DFT results

Compound	Case	Theory	Remark	Result
amorphous In-Ga-Zn-O (In:Ga:Zn = 2:1:2)	In atom (neighbours O at 2.13, 2.17, 2.18, 2.21, 2.21 and 2.24 Å; nearest metal Zn at 2.96 Å; 4.85 Å from the defect) at an O vacancy (charge +1; the missing O was bonded to 1 In and 3 Zn; nearest metals In at 2.2 Å, Zn at 2.2 Å, Zn at 2.3 Å, Zn at 2.5 Å and Zn at 3.7 Å)	HSE06 on r2SCAN geometries	a learned potential made the glass; it may ionize in a larger cell; this form is never the stable one in HSE06	s-orbital spin population in the atom's PAW sphere 0.004 electrons; α minus β p-electron population in the atom's PAW sphere 0.000 electrons; nd↑ − nd↓ in the atom's PAW sphere 0.000 electrons
amorphous Ga2O3	Ga atom (neighbours O at 1.88, 1.91, 1.95, 1.95 and 2.06 Å; nearest metal Ga at 2.87 Å; 3.17 Å from the defect) at interstitial H (charge 0; as unbonded H; nearest metals Ga at 2.6 Å, Ga at 2.9 Å, Ga at 2.9 Å, Ga at 2.9 Å and Ga at 3.0 Å)	r2SCAN	a learned potential made the glass; the structure isn't a minimum in HSE06; this form is never the stable one in HSE06	s-orbital spin population in the atom's PAW sphere -0.001 electrons; α minus β p-electron population in the atom's PAW sphere -0.001 electrons; nd↑ − nd↓ in the atom's PAW sphere 0.000 electrons
am-InGaZnO4	H atom (neighbours Ga at 1.63 Å (which has 3 O), Zn at 1.77 Å (3 O); nearest O at 2.70 and 2.71 Å) at an O vacancy holding one H (charge 0; as H on metal; the missing O was bonded to 2 Ga and 1 Zn; nearest metals Zn at 1.8 Å, Ga at 1.9 Å, Ga at 1.9 Å, Zn at 3.2 Å and In at 3.3 Å)	r2SCAN	a learned potential made the glass; it may ionize in a larger cell; this form is never the stable one in HSE06	s-orbital spin population in the atom's PAW sphere 0.025 electrons
amorphous In-Ga-Zn oxide (In:Ga:Zn = 2:1:3)	O atom (neighbours Zn at 2.01 Å (which has 4 O), In at 2.10 Å (5 O), In at 2.12 Å (3 O); 2.85 Å from the defect) at an O vacancy (charge +1; the missing O was bonded to 1 In and 2 Zn; nearest metals In at 1.4 Å, Zn at 2.5 Å, Zn at 2.8 Å, In at 3.0 Å and Zn at 3.2 Å)	LAK on r2SCAN geometries	a learned potential made the glass; this form is never the stable one in HSE06	s-orbital spin population in the atom's PAW sphere 0.007 electrons; α minus β p-electron population in the atom's PAW sphere 0.069 electrons
In-Zn-O in the amorphous phase (In:Zn at. ratio 5:1)	H atom (neighbours In at 1.87 Å (which has 4 O), In at 2.11 Å (5 O), In at 2.19 Å (5 O); nearest O at 2.54 and 2.57 Å) at an O vacancy holding two H (charge +1; as two H on metals; the missing O was bonded to 3 In; nearest metals In at 2.1 Å, In at 2.1 Å, In at 2.2 Å, Zn at 3.3 Å and Zn at 3.4 Å)	HSE06 on r2SCAN geometries	a learned potential made the glass; the structure isn't a minimum in HSE06; this form is never the stable one in HSE06	s-orbital spin population in the atom's PAW sphere 0.002 electrons
amorphous In-Ga-Zn-O (In:Ga:Zn = 1:3:6)	Zn atom (neighbours O at 1.95, 2.04, 2.10 and 2.28 Å; nearest metal Zn at 2.78 Å; 1.68 Å from the defect) at an O vacancy (charge +1; the missing O was bonded to 1 Ga and 3 Zn; nearest metals Zn at 1.7 Å, Zn at 1.7 Å, Zn at 2.5 Å, Ga at 2.8 Å and Zn at 3.1 Å)	r2SCAN	a learned potential made the glass; this form is never the stable one in HSE06	s-orbital spin population in the atom's PAW sphere 0.046 electrons; α minus β p-electron population in the atom's PAW sphere 0.040 electrons; nd↑ − nd↓ in the atom's PAW sphere 0.009 electrons
amorphous In-Ga-Zn-O (In:Ga:Zn = 1:3:2)	O atom (neighbours Ga at 1.89 Å (which has 4 O), Ga at 1.90 Å (4 O), Zn at 2.26 Å (5 O), In at 2.37 Å (4 O); 2.73 Å from the defect) at an O vacancy (charge +1; the missing O was bonded to 1 In and 2 Ga; nearest metals In at 2.1 Å, Ga at 2.1 Å, Ga at 2.8 Å, Ga at 3.2 Å and Ga at 3.3 Å)	LAK on r2SCAN geometries	a learned potential made the glass; it may ionize in a larger cell; this form is never the stable one in HSE06	s-orbital spin population in the atom's PAW sphere 0.016 electrons; α minus β p-electron population in the atom's PAW sphere 0.059 electrons
Ga-Zn-O in the amorphous phase (Ga:Zn at. ratio 1:1)	Ga atom (neighbours O at 1.84, 1.85, 1.86 and 1.89 Å; nearest metal Zn at 3.18 Å; 4.83 Å from the defect) at an O vacancy (charge +1; the missing O was bonded to 1 Ga and 3 Zn; nearest metals Ga at 1.8 Å, Zn at 2.1 Å, Zn at 2.7 Å, Ga at 2.8 Å and Zn at 3.1 Å)	HSE06 on r2SCAN geometries	a learned potential made the glass; this form is never the stable one in HSE06	s-orbital spin population in the atom's PAW sphere 0.004 electrons; α minus β p-electron population in the atom's PAW sphere 0.005 electrons; nd↑ − nd↓ in the atom's PAW sphere 0.001 electrons